Simulation summary

[SevenNet-l3i5 (machine-learned potential)] BaSr3Au4Si4 in C2/m: Voigt–Reuss–Hill shear modulus = 19.61 GPa, VRH Young's modulus = 53.02 GPa, Hill-averaged Poisson ratio = 0.352, longitudinal sound speed in the polycrystalline material = 3.512 km/s, isotropic aggregate VS = 1.680 km/s, Debye temperature from elastic wave velocities = 190.1 K
[EAM (force field)] Cu3Au-type Ni3Pt: Voigt–Reuss–Hill shear modulus = 70.12 GPa, VRH Young's modulus = 189.4 GPa, single-crystal elastic constant C11 = 263.0 GPa, single-crystal elastic constant C12 = 185.1 GPa, single-crystal elastic constant C44 = 103.9 GPa, Hill-averaged Poisson ratio = 0.350
[PET-OMat-S (machine-learned potential)] HgAlSbSe in R3m: Voigt–Reuss–Hill shear modulus = 20.38 GPa, VRH Young's modulus = 52.61 GPa, single-crystal elastic constant C11 = 69.08 GPa, single-crystal elastic constant C12 = 26.40 GPa, single-crystal elastic constant C13 = 25.26 GPa, single-crystal elastic constant C33 = 86.37 GPa
[PBEsol] Cs2NiIClBr2 in Pm: Voigt–Reuss–Hill shear modulus = 5.87 GPa, VRH Young's modulus = 14.63 GPa, Hill-averaged Poisson ratio = 0.245, longitudinal sound speed in the polycrystalline material = 2.132 km/s, isotropic aggregate VS = 1.239 km/s
[MACE-MPA-0 (machine-learned potential)] RbZn4P3 in R-3m, on the lattice of KZn4P3: Voigt–Reuss–Hill shear modulus = 23.49 GPa, VRH Young's modulus = 61.11 GPa, single-crystal elastic constant C11 = 98.22 GPa, single-crystal elastic constant C12 = 44.57 GPa, single-crystal elastic constant C13 = 29.18 GPa, single-crystal elastic constant C33 = 69.88 GPa
[PET-OMat-S (machine-learned potential)] Ba2Mg4PbSn3 in P-4m2: Voigt–Reuss–Hill shear modulus = 18.28 GPa, VRH Young's modulus = 46.75 GPa, single-crystal elastic constant C11 = 60.97 GPa, single-crystal elastic constant C12 = 20.79 GPa, single-crystal elastic constant C13 = 22.31 GPa, single-crystal elastic constant C33 = 64.43 GPa
[SevenNet-0+D3(BJ) (machine-learned potential)] C20H8Se2 in P21/c (remark: doubtful: it relaxed to a cell whose proportions differ from the given one's by over 8%): Voigt–Reuss–Hill shear modulus = 5.34 GPa, VRH Young's modulus = 13.68 GPa, Hill-averaged Poisson ratio = 0.280
[MACE-MPA-0+D3(BJ) (machine-learned potential)] InAlS2Se in Cmc21: Voigt–Reuss–Hill shear modulus = 20.51 GPa, VRH Young's modulus = 52.43 GPa, Hill-averaged Poisson ratio = 0.278